LAK on r²SCAN geometries predicts that an O atom (neighbours Ga at 1.91 Å (which has 3 O), Zn at 2.12 Å (4 O), In at 2.21 Å (4 O), In at 2.27 Å (5 O); 2.45 Å from the defect) at an O vacancy (charge +1; the missing O was bonded to 2 In and 1 Ga; nearest metals Ga at 1.7 Å, In at 2.0 Å, In at 2.3 Å, Ga at 3.3 Å and Zn at 3.8 Å) in a-InGaZnO₄ (low density, 4.75 g/cc) (remark: a learned potential made the glass; this form is never the stable one in HSE06) has a l = 0 component of the spin population in the atom's PAW augmentation sphere of 0.009 electrons and a spin-up minus spin-down p occupancy of the atom's PAW sphere of 0.065 electrons.